1. Fe3 O14 P4 (P1): r²SCAN+U magnetic moment 0.19 μB per atom
2. V2WTe6 (C2/m): r²SCAN+rVV10 magnetic moment 0.00 μB per atom
3. Rb3Np3ZrSe8 (R-3m): r²SCAN+rVV10 magnetic moment 0.80 μB per atom
4. Co5 Cu1 Te8 (F4̄3m): r²SCAN magnetic moment 0.14 μB per atom
5. Gd3Ga5O12 (Ia-3d): r²SCAN magnetic moment 0.00 μB per atom
6. Fe1 O3 Zn1 (P1̄): r²SCAN+U magnetic moment 0.00 μB per atom
7. Cs1 Cu1 P1 S4 (I4/mcm): r²SCAN+rVV10 magnetic moment 0.00 μB per atom
8. Cu4 Ni1 Pd4 (I4/mmm): r²SCAN magnetic moment 0.00 μB per atom